First-principles data

| formula | space group | case | method | remark | ¹⁷O isotropic hyperfine coupling constant [MHz] | uniaxial hyperfine constant b of the oxygen-17 nucleus (A∥ = a + 2b) [MHz] | ¹⁷O quadrupolar coupling constant C_Q [MHz] | net spin within the atom's Voronoi cell [electrons] |
|---|---|---|---|---|---|---|---|---|
| alpha-quartz silicon dioxide | #154 | B_Si-C_Si associate, charge 0, spin 1/2, about C1 symmetry, nucleus: O with 2 Si at 1.60 to 1.62 Å, 2.55 Å from the atom with the most spin | DD-PBE0 on HSE06 geometries | - | -16.2 | -3.76 | -5.37 | 0.018 |
| monoclinic HfO2 | P21/c | N on O's site next to Si on Hf's site, charge 0, spin 1/2, on the O site with 4 Hf at a mean 2.20 Å, about C1 symmetry, nucleus: O with 3 Hf at 2.03 to 2.11 Å, 2.62 Å from the atom with the most spin | DD-PBE0 on HSE06 geometries | this charge is never the stable one | -3.19 | -1.98 | -1.17 | 0.010 |